formula & space group & functional & remark & energy of formation [eV per atom] \\
\hline
Ag1 Cs2 I6 Sb1 & P4/mmm, tetragonal & DFT-PBE & - & -0.91 \\
Ge1 O5 W1 & Amm2, orthorhombic & DFT-r2SCAN & doubtful: it includes the strain energy of another functional's geometry & -1.84 \\